DFT results

Task: estimate the B3LYP-D4/C-PCM with 12 explicit outer waters result for aqueous [Hf(C6H10NO4)(OH)(H2O)2] (capped trigonal prismatic, singlet, ligand bound by 2 alcohol O, 1 amine N and 1 carboxyl O; ligand, in any protonation state: bicinate).
Answer: mean bond length from Hf to the ligand's alcohol O 2.080 Å, Hf–O(ligand carboxyl) bond distance (mean) 2.175 Å, average bond distance between Hf and the amine N of the ligand 2.501 Å, average Hf–O distance to the hydroxo ligands 2.101 Å, mean Hf–O(water) bond distance 2.226 Å and number of hydrogen bonds donated to outer-sphere water molecules 5